First-principles data

rev-vdW-DF2 gives the (11-20) surface of HfNbCN (R3m) (4.7 Å film) (remark: doubtful) a near-Fermi-level density of states (DOS, window half-width ≈ 0.2 eV) of 0.427 states/eV per atom. AM05 gives the (11-20) surface plane of rhombohedral Ga2PBi (#160) (film 8.4 angstroms in thickness) an electron affinity of 3.55 eV. PBEsol gives an Y_Zr center in hexagonal ZrTi2 (#191) (8.33% Y-doped) a near-Fermi-level density of states (DOS, window half-width ≈ 0.4 eV) of 1.133 states/eV per atom. vdW-DF-cx gives Cu substituting for Ge in Co3NiGeSi3 (R3) (1 in 4) a near-Fermi-level density of states (DOS, window half-width ≈ 0.4 eV) of 0.336 states/eV per atom.